First-principles data

Calculations on tetragonal CuNiAl(100) (I4mm) (4.4 Å thick) with PBE yield an electron work function of 4.4 eV.